Simulation summary

Task: estimate the r2SCAN+rVV10 result for CuInS<sub>5</sub>Zn<sub>3</sub> [C222<sub>1</sub>].
Answer: shear modulus 32 GPa and E-modulus 84 GPa

Q: What does r2SCAN give for the (170) surface of B<sub>3</sub>TaV [Cmcm]?
A: The surface energy σ is 2.73 J/m².